First-principles data

Q: What does r2SCAN+rVV10 give for AlInGa6Sb6As2 [Imm2]?
A: The volume is 27.8 Å^3/atom.

Q: What does PBE give for the (110) surface plane of Ga2Ni3Sb2 [C2/m] (7.3-Å-thick slab)?
A: The computed band gap is 0.00 eV.

Task: estimate the PBE+D3(BJ) result for SnSSe [Cm].
Answer: volume 24.0 Å^3/atom

Q: What does PBE give for Al5CuW2 [Cmmm] (+1.6% biaxial strain in the (110) plane)?
A: The DOS near EF (about ±0.4 eV) is 0.178 states/eV per atom.